Computed values

Task: estimate the RPBE on rescaled rev-vdW-DF2 geometries result for the CoSi(100) slab with one Ru atom substituted at the Co site 4.3 Å below its Co/Si-terminated surface (remark: the same calculation in rev-vdW-DF2 missed its lab check on pure metals; the clean slab may be magnetic).
Answer: substitution energy of Ru for Co relative to solid Ru and ferromagnetic bulk Co 0.23 eV

Task: estimate the rev-vdW-DF2 result for Cl in place of one Nb atom 3.3 Å below the Si-terminated NbSi2(10-12) surface (Cl relaxes off the site) (remark: this method missed its lab check on pure metals; a host atom moved far off its site; metastable, as a structure with a displaced host atom lies lower).
Answer: substitution energy ΔE_sub (Cl source: HCl gas minus 0.5 H2, Nb sink: solid Nb) 4.95 eV and E_segr from a like site at 4.1 Å depth to this site (negative if exothermic) -0.42 eV

Q: What does RPBE on rescaled rev-vdW-DF2 geometries give for Ru(10-10) with one Ru atom 4.6 Å below the surface replaced by Hf (remark: the same calculation in rev-vdW-DF2 missed its lab check on pure metals)?
A: The substitution energy of Hf for Ru relative to bulk Hf and bulk Ru is -0.67 eV.

Q: What does RPBE on rescaled rev-vdW-DF2 geometries give for Ag in place of one Cu atom in the top plane of the Cu(111) surface (remark: the same calculation in rev-vdW-DF2 missed its lab check on pure metals)?
A: The substitution energy of Ag for Cu relative to bulk Ag and bulk Cu is -0.04 eV and the E_segr from a like site at 4.1 Å depth to this site (negative if exothermic) is -0.49 eV.

Task: estimate the RPBE on rescaled rev-vdW-DF2 geometries result for a tetragonal WSi2(112) slab with one atom of its terminating Si plane replaced by Mg (remark: the same calculation in rev-vdW-DF2 missed its lab check on pure metals).
Answer: substitution energy of Mg for Si relative to bulk Mg and bulk Si -0.32 eV and E_segr from a like site at 4.4 Å depth to this site (negative if exothermic) -1.84 eV

Task: estimate the BEEF-vdW on rescaled rev-vdW-DF2 geometries result for Rh(100) with one Rh atom 3.7 Å below the surface replaced by O (O relaxes off the site) (remark: the same calculation in rev-vdW-DF2 missed its lab check on pure metals).
Answer: E_f(O_Rh) referenced to H2O(g) − H2(g) and solid Rh 3.72 eV

Q: What does BEEF-vdW on rescaled rev-vdW-DF2 geometries give for Hf in place of one Rh atom 0.5 Å below the Si-terminated MnP-type RhSi(011) surface (axes b < a < c) (remark: the same calculation in rev-vdW-DF2 missed its lab check on pure metals)?
A: The substitution energy of Hf for Rh relative to bulk Hf and bulk Rh is 1.27 eV and the E_segr from a like site at 3.3 Å depth to this site (negative if exothermic) is 0.13 eV.

Task: estimate the rev-vdW-DF2 result for Mo(111) with one Mo atom 5.2 Å below the surface replaced by Cl (remark: this method missed its lab check on pure metals).
Answer: substitution energy ΔE_sub (Cl source: HCl gas minus 0.5 H2, Mo sink: solid Mo) 3.86 eV

Q: What does RPBE on rescaled rev-vdW-DF2 geometries give for Cl in place of one N atom 4.8 Å below the N-terminated ε-TaN(10-11) surface (remark: the same calculation in rev-vdW-DF2 missed its lab check on pure metals)?
A: The substitution energy (Cl taken from gaseous HCl minus ½ H2, N returned to gaseous NH3 minus 3/2 H2) is 5.76 eV.

Q: What does rev-vdW-DF2 give for C in place of one W atom 1.5 Å below the W(100) surface (C relaxes off the site) (remark: this method missed its lab check on pure metals; metastable, as a structure with a displaced host atom lies over 1 eV lower)?
A: The substitution energy of C for W (C referenced to gas-phase CH4 minus 2 H2, W to solid W) is 1.64 eV and the E_segr from a like site at 4.6 Å depth to this site (negative if exothermic) is -2.39 eV.

Task: estimate the r²SCAN+rVV10 on rescaled rev-vdW-DF2 geometries result for Ta(110) with one Ta atom 4.6 Å below the surface replaced by Co (remark: the same calculation in rev-vdW-DF2 missed its lab check on pure metals; a lower magnetic state may have been missed).
Answer: energy of substituting an atom from ferromagnetic solid cobalt for tantalum, with the removed atom going to solid tantalum 0.22 eV

Q: What does rev-vdW-DF2 give for P substituting for one Pd atom in the first layer of the Pd(100) surface (remark: this method missed its lab check on pure metals)?
A: The P-on-Pd defect formation energy E_f (chemical potentials: gas-phase PH3 − 3/2 H2 for P, elemental solid for Pd) is -2.10 eV and the E_segr from a like site at 3.9 Å depth to this site (negative if exothermic) is -0.80 eV.